Simulation summary

DFT-r2SCAN run on CoIr6Pt [C2/m, no. 12] finished: nearest neighbours (Ir–Ir) = 2.64 Å, nearest neighbours (Co–Ir) = 2.65 Å, nearest neighbours (Ir–Pt) = 2.71 Å
DFT-r2SCAN run on TiCuZn11 [C2/m, no. 12] finished: mean Bader charge (Ti) = 1.27 e, mean Bader charge (Cu) = -0.32 e, mean Bader charge (Zn) = -0.09 e